Simulation summary

OH on the bare rhodium (111) surface, molecular adsorption, coverage 1.01 nm⁻²
functional: r²SCAN+rVV10
closest bonding distance of adsorbate O to surface Rh: 2.12 Å
largest adsorption-induced change in O-H bond length: -0.010 Å